Q: What does DFT (r2SCAN) give for SrCu2GeAs (space group #107)?
A: The r2SCAN square-wire resistivity ρ (w = 8 nm, T = 300 K) is 35.9 micro-ohm cm.

Q: What does DFT (r2SCAN) give for SrRhAs (space group #198)?
A: The r2SCAN square-wire resistivity ρ (w = 8 nm, T = 300 K) is 87.3 micro-ohm cm.

Q: What does DFT (r2SCAN) give for SrPt3P (space group #129)?
A: The r2SCAN square-wire resistivity ρ (w = 8 nm, T = 300 K) is 190.1 micro-ohm cm.

Q: What does DFT (r2SCAN) give for LuRh2In (space group #225)?
A: The r2SCAN square-wire resistivity ρ (w = 8 nm, T = 300 K) is 48.4 micro-ohm cm.

Task: estimate the DFT (r2SCAN) result for LaNi (space group #63).
Answer: r2SCAN square-wire resistivity ρ (w = 8 nm, T = 300 K) 38.8 micro-ohm cm

Q: What does DFT (r2SCAN) give for ThZr2B6 (space group P6/mmm)?
A: The r2SCAN square-wire resistivity ρ (w = 8 nm, T = 300 K) is 31.9 micro-ohm cm.

Task: estimate the DFT (r2SCAN) result for LiNi4Sn5 (space group P-6m2).
Answer: r2SCAN square-wire resistivity ρ (w = 8 nm, T = 300 K) 13.7 micro-ohm cm

Q: What does DFT (r2SCAN) give for RbPd2Sb2 (space group #12)?
A: The r2SCAN square-wire resistivity ρ (w = 8 nm, T = 300 K) is 45.0 micro-ohm cm.